Calculated properties

Cu2SiSe3 (#9), +0.75% biaxial strain in the (010) plane by HSE06 → calculated band gap 1.38 eV
Nb5Ir (#65) by MS-B86bl → calculated band gap 0.00 eV